InGaZnO4 (amorphous), Zn atom (bonded to 5 O; 3.35 Å from the defect) at interstitial H (charge -1; as a hydroxyl; nearest metals Ga at 2.5 Å, Ga at 2.5 Å, Ga at 2.8 Å, Ga at 2.9 Å and In at 3.0 Å) by LAK on r2SCAN geometries (remark: such values missed their lab check; a learned potential made the glass; metals trap two of the electrons, and in HSE06 such forms are almost never as stable as charge +1; includes a lasting rearrangement of the glass) => ⁶⁷Zn quadrupolar coupling constant C_Q -12.5 MHz